Simulation summary

At the r2SCAN+rVV10 level, Y-V co-doped m-Hf0.5Zr0.5O2 (P21/c), 9.38 cat% Y and 9.38 cat% V (stress-free, one quasi-random Hf13Zr13Y3V3O64 cell) shows an average Born effective charge of Y of 3.95 e, an average Born effective charge of Hf of 5.26 e, an average Born effective charge of Zr of 5.33 e, an average Born effective charge of V of 5.56 e and an average Born effective charge of O of -2.60 e.